DFT results

amorphous InGaZnO_x (In/Ga/Zn molar ratio 2/3/1), Ga atom (neighbours O at 1.80, 1.86, 1.89, 1.90 and 2.17 Å; nearest metal Zn at 2.84 Å; 2.58 Å from the defect) at interstitial H (charge 0; as H on metal; nearest metals Zn at 1.8 Å, Ga at 2.6 Å, Ga at 2.7 Å, Ga at 2.9 Å and Zn at 3.1 Å) by HSE06 on r2SCAN geometries (remark: a learned potential made the glass; this form is never the stable one in HSE06) → s-orbital spin population in the atom's PAW sphere -0.002 electrons, p-projected spin density integrated over the atomic PAW sphere -0.003 electrons, d-orbital spin population in the atom's PAW sphere -0.001 electrons
bcc Nb(110)–hcp Ru(0001) contact, stacking from bottom to top, 9:11 coincidence cell, strain ≤ 0.1%, close-packed rows rotated by 5° from one crystal to the next by r²SCAN (remark: an idealized interface) → Bader charge transfer per unit area, bottom Nb (positive when this Nb donates electrons) 4.8 e/nm², net Bader charge per unit area of the upper Ru -4.8 e/nm²